First-principles data

With HSE06+D3, we obtain for Mg2NiBr6 [C2/m] an average layer spacing d$_{avg}$ of 6.425 Å.
With PET-OMat-S (machine-learned potential), we obtain for Ni$_{3}$Co$_{2}$Pt [Pm] an incompressibility of 189 GPa.
Calculations on the V$_{4}$W$_{3}$Mn (110) surface [P4/mmm] (4.2 Å thick layer) with r²SCAN yield a surface energy per unit area of 3.18 J/m^2.
Calculations on the (100) surface of MgPdGa [Pnma] (5.8 Å film) with GGA-PBEsol yield a surface energy per unit area of 1.15 J/m^2.